Crystal	Theory	Length of the reacting Nb–F bond in the first reactant [Å]	Mayer bond order of the reacting Nb-F bond in the first reactant	Hirshfeld partial charge on the Nb atom of the first reactant [e]	R_Ga–C (reacting bond in reactant 2) [Å]	Mayer bond order of the reacting Ga-C bond in the second reactant	Hirshfeld atomic charge q(Ga) in the second reactant [e]
the gas-phase ligand exchange NbF5 + Ga(CH3)3 → Nb(CH3)F4 + Ga(CH3)2F	ωB97X-D3(BJ)	1.87	0.93	1.16	1.97	1.03	0.52